Calculated properties

We ran CCSD(T)//ωB97X-D3(BJ) on gaseous Mo(CO)(N2) (name: carbonyl(dinitrogen)molybdenum) (remark: not checked against measurements; a ground state's spin is unsure) and found that its adiabatic ionization potential is 6.14 eV, its EA (adiabatic) is 1.08 eV and its vertical detachment energy of the anion is 1.20 eV. When an O atom (bonded to 1 Ga and 3 Zn; 3.05 Å from the defect) at an O vacancy (charge +2; the missing O was bonded to 4 Zn; nearest metals Zn at 2.2 Å, Zn at 2.3 Å, Zn at 2.5 Å, Zn at 2.6 Å and Zn at 2.7 Å) in amorphous InGaZnO_x (In/Ga/Zn molar ratio 1/3/6) is calculated with r²SCAN (remark: such values missed their lab check; a learned potential made the glass), the C_Q(¹⁷O) is 3.68 MHz and the quadrupole asymmetry parameter η is 0.35. We ran HSE on mercury at the zirconium position (HgZr) in monoclinic ZrO2 (space group P21/c) (total magnetic moment 1 μB for q = +1 and 0 μB for q = 0, metastable configuration at q = +1) (remark: such energies were too low in their lab check) and found that its vertical PL energy, conduction band electron captured by the defect at q = +1 is 3.36 eV and its vertical absorption energy for exciting an electron from the defect at charge 0 to the conduction band is 5.20 eV. When the rupture of the Si–N linkage upon OH⁻ attack on Si(NH2)F2–N(SiH3)2 (a molecular model of silicon nitride) in aqueous media (3 extra explicit H2O, [etchant] = 1 M, associative pathway) is calculated with ωB97M-V/SMD//B3LYP-D4 (remark: this method missed its lab check; ωB97M-V's Si-N barriers are far below those from measured etch rates), the gas-phase electronic contribution to the activation free energy at 25 °C is 105.5 kJ/mol, the continuum solvation contribution to the Gibbs energy of activation at 25 °C is -38.5 kJ/mol, the ΔZPE term of the free-energy barrier ΔG‡ at 25 °C is -3.4 kJ/mol, the thermal enthalpy term ΔH‡_therm of the Gibbs energy of activation at 25 °C is -1.4 kJ/mol and the -TΔS term in the Gibbs free energy barrier at 25 °C is 0.1 kJ/mol. We ran GGA-PBEsol on t-Hf0.5Zr0.5O2 (space group P42/nmc) with 3.12% Si on cation sites and 1.56% uncompensated V_O per O site (unstressed, disorder represented by a single Zr16Hf15SiO63 quasirandom cell) (remark: not checked against measurements) and found that its shortest cell edge in the pseudocubic setting is 5.048 angstrom, its intermediate pseudocubic lattice parameter is 5.051 angstrom and its longest pseudocubic lattice constant is 5.152 angstrom. We ran optB88-vdW//rev-vdW-DF2 on surface-bound CH3C(CH2)NH2 on aluminum-terminated θ-CuAl2(001) (remark: the same calculation in rev-vdW-DF2 missed its lab check on binding energies) and found that its harmonic Gibbs free energy of adsorption at 10 Pa and 200 °C is -0.44 eV, its harmonic Gibbs free energy of adsorption at 10 Pa and 300 °C is -0.15 eV and its harmonic Gibbs free energy of adsorption at 10 Pa and 400 °C is 0.15 eV. When gaseous Pd(O2CH)2 (name: bis(formato)palladium) is calculated with binary-encounter-Bethe (BEB) theory on Hartree-Fock orbitals with an ωB97M-V threshold (remark: not checked against measurements; Hartree-Fock's electronic state may differ from DFT's), the Maxwellian electron-impact ionization rate coefficient at T_e = 2 eV is 1.6e-16 m³/s, the Maxwellian electron-impact ionization rate coefficient at T_e = 3 eV is 1.5e-15 m³/s, the Maxwellian electron-impact ionization rate coefficient at T_e = 5 eV is 1.1e-14 m³/s and the Maxwellian electron-impact ionization rate coefficient at T_e = 10 eV is 7e-14 m³/s. When an O vacancy (charge +1; the missing O was bonded to 3 In and 1 Ga; nearest metals Ga at 1.5 Å, In at 1.9 Å, In at 2.3 Å, In at 2.9 Å and Ga at 3.7 Å) in amorphous InGaZnO_x (In/Ga/Zn molar ratio 3/2/1) is calculated with r²SCAN (remark: not checked against measurements; a learned potential made the glass; this form is never the stable one in HSE06), the rms EPR linewidth ΔB_rms (whole pattern, In, Ga and H hyperfine structure) is 89.5 mT, the square root of the second central moment of the full EPR spectrum due to In, Ga and H hyperfine interactions without the nucleus contributing most is 37.9 mT and the fractional spin participation ratio in a supercell of approximately 170 atoms is 0.058. We ran PBEsol ΔSCF on r²SCAN+rVV10 geometries on a C atom (bonded to 3 H and Al; C-Al 1.95 Å) of intact adsorbed AlMe2Cl on a-InGaZnO4 functionalized with OH at 6.9 groups/nm² (0.86 nm⁻² coverage) (remark: not checked against measurements; one small patch, and a learned potential made the glass; the surface is metastable, as it has a lower form; a bond of the surface opens) and found that its C 1s binding energy shift relative to C bonded to 3 H and Al in gas-phase AlMe2Cl is -1.78 eV. We ran HSE on Ir on Si's site in alpha-quartz SiO2 (space group P3221) (net spin 3 μB at charge 0 and 2 μB at charge -1, in a metastable form at charge -1) and found that its ΔQ (0/-1) is 4.00 amu^½ Å and its maximum atomic displacement between charge states 0 and -1 is 0.51 angstrom. When silicon at the aluminum position (SiAl) in zinc-blende AlP (space group F-43m) is calculated with r²SCAN, the QTAIM charge of the Si atom with the defect in the +1 charge state is 1.99 e. We ran r²SCAN with half a core hole on an O atom (of a hydroxyl; neighbours In at 2.20 Å (which has 6 O), Zn at 2.23 Å (4 O), In at 2.33 Å (6 O); H at 0.974 Å; 0.97 Å from the defect) at interstitial H (charge +1; as a hydroxyl; nearest metals In at 2.6 Å, Zn at 2.6 Å, In at 2.7 Å, In at 2.8 Å and Ga at 3.2 Å) in amorphous InGaZnO_x (In/Ga/Zn molar ratio 4/1/1) (remark: such values missed their lab check; a learned potential made the glass) and found that its change in oxygen K-edge X-ray absorption onset energy from that of the same atom without the defect is 2.12 eV and its centre-of-gravity shift of the O K-edge absorption spectrum with respect to the same atom in the defect-free cell is 1.31 eV.